First-principles data

| Compound | Case | Method | Remark | Result |
|---|---|---|---|---|
| otherwise clean Si(001)-2×1 with its in-plane lattice constant strained by +1.5% | reaction BH2* → BH* + H* (decomposition of an adsorbed fragment; the group's H moves to a surface Si atom that is three or more bonds from its site, and its B atom bonds to a surface Si atom that is two bonds from its site) at the two atoms of one dimer (Si-BH2 and Si-H), 2.44 nm² cell | r2SCAN+rVV10 | a bare dimer is flat rather than buckled in some state; on this stretched face a flat dimer may be lower; other bonds change too; the surface rearranged as it relaxed | H-Si bond length of the newly formed bond in the product 1.49 angstrom; B-Si bond length of the newly formed bond in the product 2.00 angstrom |
| otherwise H-saturated 4H-SiC(0001) | reaction H2(g) + Cl* → H* + HCl(g) (exchange with a surface group; the two bonds swap partners) at a surface Si atom, a neighbouring Si bears H, 0.98 nm² cell | r2SCAN+rVV10 | - | H-Si bond length of the newly formed bond in the product 1.49 angstrom |